DFT results

## monoclinic Sn₃CdMgSe₅ (Cm)
GGA-PBE results
formation energy per atom: -0.58 eV per atom

## monoclinic HfTaC₂ (P2/m), P4/mmm ordering
r²SCAN results
density of states within about 0.4 eV of the Fermi energy: 0.244 states/eV per atom
ΔE relative to the Pm configuration: 16.31 meV atom⁻¹